DFT results

crystal & system & method & remark & length of the shortest vanadium–oxygen bond [Å] & V-O bond length (max) [Å] & bond length between adsorbate V and surface O [Å] & z − z(top heavy atom of the adsorbate-free surface) [Å] \\
\hline
α-cristobalite SiO$_2$(101) surface with 4.9 single silanol groups per nm² & V atom (in C3H8O3V; bonded to 3 O, and to O of the surface) of the adsorbed product of the step O-VO(OiPr)2* + H2O → O-VO(OH)(OiPr)* + iPrOH (earlier: VO(OiPr)3 binds at O-H and loses OiPr as iPrOH), surface coverage 0.61 nm⁻² & r2SCAN+rVV10 & the product may have lower forms & 1.60 & 1.77 & 1.78 & 1.2 \\